We ran TASK on hafnium carbodiimide (Hf(CN2)2) (Pbcn) and found that its computed bandgap is 3.77 eV.
When Ga2Se5 (C2/m) is calculated with rev-vdW-DF2, the computed bandgap is 0.95 eV.
We ran hybrid DFT (HSE06) on CaSc7V7O32S (Fmm2) and found that its computed bandgap is 4.41 eV.
When Cd7Zn2OHSe2S6Cl (P2_1/m) is calculated with HSE06+D3, the computed bandgap is 2.26 eV.
When double perovskite OsScCa2O6 is calculated with DFT (r2SCAN), the computed bandgap is 0.89 eV.
When CaPd2Ga2 (I4/mmm) is calculated with DFT (r2SCAN), the computed bandgap is 0.00 eV.
When Sn3GeO8 (P2) is calculated with DFT (r2SCAN), the computed bandgap is 2.04 eV.
When InScTlO2 (R-3m) is calculated with DFT (r2SCAN), the computed bandgap is 0.00 eV.